Within r²SCAN, an interface-adjacent O vacancy for o-Hf₀.₅Zr₀.₅O₂(100) on a-Al₂O₃ (distance to interface 1 = 1.3 Å, in a-Al₂O₃, Al coordination number 3) (remark: one site in one model; a metastable level in HSE06; includes a wider rearrangement of the stack; not converged with the cell's size; a lower structure may be missing; the same calculation in HSE06 missed its lab check) is found to have a trap level E_t(+2/+1) referenced to E_V of orthorhombic Hf₀.₅Zr₀.₅O₂ of 3.35 eV.